Simulation summary

Rh2Zr in Pnma, no. 62
functional: PBEsol
min. optical phonon freq. at Γ (imag. as negative): 63.27 cm^-1

Ba2CN2Br2 in C2/m
functional: PET-OMat-S (machine-learned potential)
min. optical phonon freq. at Γ (imag. as negative): 58.18 cm^-1

Y4AsTe3 in I4/mmm, no. 139
functional: PET-OMat-S (machine-learned potential)
min. optical phonon freq. at Γ (imag. as negative): 39.91 cm^-1

CuPdSc in Cmcm, no. 63
functional: PBEsol
min. optical phonon freq. at Γ (imag. as negative): 77.46 cm^-1

NiLaGe in P6_3/mmc, no. 194
functional: PET-OMat-S (machine-learned potential)
min. optical phonon freq. at Γ (imag. as negative): 70.66 cm^-1

ZnLaSi in P6_3/mmc, no. 194
functional: SevenNet-l3i5 (machine-learned potential)
min. optical phonon freq. at Γ (imag. as negative): 64.41 cm^-1

TlCs2Sb in P2_1/m, no. 11
functional: PBEsol
min. optical phonon freq. at Γ (imag. as negative): 21.58 cm^-1

Co4IrFe in Pmmm, no. 47
functional: SevenNet-l3i5 (machine-learned potential)
remark: not the ground state
min. optical phonon freq. at Γ (imag. as negative): -140.0 cm^-1

ordered PtGe0.5Si0.5 in Pmc2_1, no. 26
functional: PBEsol
min. optical phonon freq. at Γ (imag. as negative): 17.56 cm^-1

RaCd2P2 in I4/mmm
functional: PBEsol
min. optical phonon freq. at Γ (imag. as negative): 47.95 cm^-1

Cu5Pd6Ta in Cmmm, no. 65
functional: PBEsol
min. optical phonon freq. at Γ (imag. as negative): 96.38 cm^-1

NiPtCo4Fe4 in Amm2, no. 38
functional: PET-OMat-S (machine-learned potential)
min. optical phonon freq. at Γ (imag. as negative): 90.28 cm^-1

GaCoY in P-62m, no. 189
functional: PBEsol
min. optical phonon freq. at Γ (imag. as negative): 108.4 cm^-1

Ti5Mo3 in P4/mmm
functional: PET-OMAD-S (machine-learned potential)
min. optical phonon freq. at Γ (imag. as negative): 23.46 cm^-1

NbTi8 in I4/mmm, no. 139
functional: PET-OMAD-S (machine-learned potential)
remark: doubtful: it relaxed to a cell whose proportions differ from the given one's by over 8%
min. optical phonon freq. at Γ (imag. as negative): 69.36 cm^-1

RhIr4Nb5 in P4/mmm, no. 123
functional: PET-MAD-S 1.6 (machine-learned potential)
min. optical phonon freq. at Γ (imag. as negative): 39.77 cm^-1

YLa4Ca in P4/mmm, no. 123
functional: PBEsol
min. optical phonon freq. at Γ (imag. as negative): 37.45 cm^-1

CaMgAgGa in F-43m
functional: PET-OMAD-S (machine-learned potential)
min. optical phonon freq. at Γ (imag. as negative): 81.91 cm^-1

RbCa2Cl5 in Immm
functional: PBEsol
min. optical phonon freq. at Γ (imag. as negative): 40.52 cm^-1

Ba3Na3AsSb2 in P-62m, no. 189
functional: PBEsol
min. optical phonon freq. at Γ (imag. as negative): 68.49 cm^-1

NbTiGe in I4/mmm, no. 139
functional: PET-OMAD-S (machine-learned potential)
min. optical phonon freq. at Γ (imag. as negative): 107.7 cm^-1

CoPtCu2 in I4/mmm
functional: EAM (force field)
min. optical phonon freq. at Γ (imag. as negative): 141.1 cm^-1

Ni2CoFe2Mn in P4mm, no. 99
functional: PBEsol
min. optical phonon freq. at Γ (imag. as negative): 116.7 cm^-1

InCuPd2 in P3m1, no. 156
functional: PBEsol
min. optical phonon freq. at Γ (imag. as negative): 69.77 cm^-1

CuAuYMg in F-43m, no. 216
functional: PBEsol
min. optical phonon freq. at Γ (imag. as negative): 71.07 cm^-1

ordered Hf0.5Ti0.5SSe in C2/m, no. 12
functional: rVV10
min. optical phonon freq. at Γ (imag. as negative): -103.6 cm^-1

IrRaNaH6 in F-43m, no. 216
functional: PET-MAD-S 1.6 (machine-learned potential)
min. optical phonon freq. at Γ (imag. as negative): 86.84 cm^-1

AgPdCaSi2 in I-4m2, no. 119
functional: PET-OMAD-S (machine-learned potential)
min. optical phonon freq. at Γ (imag. as negative): 106.2 cm^-1

ordered In0.2Al0.8As0.6Sb0.4 in Imm2, no. 44
functional: PET-OMAD-S (machine-learned potential)
min. optical phonon freq. at Γ (imag. as negative): 48.02 cm^-1

SrIrCoO6 in P312
functional: PBEsol
min. optical phonon freq. at Γ (imag. as negative): 112.8 cm^-1

SnFe3Ge in R-3m, no. 166
functional: r2SCAN
remark: doubtful
min. optical phonon freq. at Γ (imag. as negative): 80.26 cm^-1

AuRuLa4 in C2/c, no. 15
functional: PET-OMAD-S (machine-learned potential)
min. optical phonon freq. at Γ (imag. as negative): 24.78 cm^-1